First-principles data

| formula | system | theory | remark | result |
|---|---|---|---|---|
| vacuum-separated Hf0.5Zr0.5O2 (010) slab containing 2 cation planes and constructed from the non-centrosymmetric orthorhombic structure (space group Pca2_1) | polarization along the c axis, alternating Hf/Zr layers, coverage of 2 H2O per 27 Å² on each surface | HSE06 on r2SCAN+rVV10 geometries | not checked against measurements | energy measured from the monoclinic (P21/c) bulk and a reservoir of free H2O at 0 K 44.7 meV per cation; bulk energy of the parent phase with respect to monoclinic P21/c bulk 66.5 meV per cation |
| the reaction SiH2OCH(CH2N(CH3)2)(CH3)* → SiHOCH(CH2N(CH3)2)(CH3)* + H* on Ni-terminated δ-Ni2Si(100) (axes b < a < c) | - | rev-vdW-DF2 | not checked against measurements | energy of reaction with all species adsorbed separately 0.31 eV |